4H-SiC (space group P63mc), started as P63mc (form 1)
functional: LDA
remark: doubtful: it includes the strain energy of another functional's geometry
total-energy difference E − E_P3m1: -0.29 meV atom⁻¹

SnSi2 (space group P6/mmm)
functional: GFN1-xTB (tight binding)
remark: doubtful: it relaxed to a cell whose proportions differ from the given one's by over 8%
total-energy difference E − E_P3m1: 54.02 meV atom⁻¹

In2PAs (space group P-4m2)
functional: PBE+D3
total-energy difference E − E_P3m1: -8.62 meV atom⁻¹

4H-zinc monosulfide (space group P63mc)
functional: MACE-MPA-0 (machine-learned potential)
total-energy difference E − E_P3m1: 1.30 meV atom⁻¹